Measurements on Bi2O3 (P21/c) find a formation enthalpy of -138 kcal/mol (298 K). With r²SCAN, we obtain for cubic Bi<sub>2</sub>O<sub>3</sub> (bismuth sesquioxide) [Fd-3m, #227] a ΔE<sub>f</sub> of -1.25 eV atom⁻¹.

With GGA-PBE, we obtain for MnRhSb [F-43m] a ΔE<sub>f</sub> of -0.23 eV atom⁻¹.